Simulation summary

## WO₃ with an amorphous structure, reaction W-O + HF → W-F + H-O of one molecule with one W-O bond, at one 1.71 Å bond picked for a low transition state, with the attacked W bonded to 5 O, and the leaving O to 1 W, before the molecule comes
r2SCAN+rVV10 results
remark: a learned potential made the glass; its cells are open ones, with large voids
Bader charge of the attacked W: 2.94 e
Bader charge of the leaving O: -0.83 e